DFT results

## amorphous InGaZnO4 quenched at 270 K/ps, O atom (bonded to 2 In and 1 Zn; 3.99 Å from the defect) at an O vacancy (charge +2; the missing O was bonded to 1 In, 1 Ga and 1 Zn; nearest metals Zn at 2.1 Å, In at 2.5 Å, Ga at 3.0 Å, Ga at 3.1 Å and Ga at 3.5 Å)
r²SCAN results
remark: not checked against measurements; a learned potential made the glass; without the cell's charged background, about 0.2 eV higher per unit of positive charge; with the core hole its sign may differ
initial-state O 1s binding-energy shift (relative to its element's mean in the defect-free film): -0.36 eV
initial-state O 1s binding-energy shift (relative to the same atom without the defect): -0.10 eV